First-principles data

| crystal | space group | system | method | remark | result |
|---|---|---|---|---|---|
| B4PAsSb2 | No. 121 | neutral V_{Sb}, supercell size: 32 atoms | mBJ | - | total spin magnetic moment of the cell 1 μ_B; maximum spin magnetic moment on a single atom 0.105 μ_B |
| Cs2LuAgCl6 | No. 225 | neutral V_{Lu}, supercell size: 40 atoms | optB88-vdW | doubtful: the moment doesn't fit the electron count, so bands are partly filled on this k-mesh | total spin magnetic moment of the cell 0.789 μ_B; maximum spin magnetic moment on a single atom 0.094 μ_B |
| monoclinic AlNbO4 | - | Hf_{Al}, 1/6 substitution | r2SCAN meta-GGA | - | total spin magnetic moment of the cell 1 μ_B |
| SrTi2O5 | No. 5 | neutral V_{O} (site 5 of 8), supercell size: 48 atoms | r2SCAN meta-GGA | - | total spin magnetic moment of the cell 2 μ_B; maximum spin magnetic moment on a single atom 0.576 μ_B |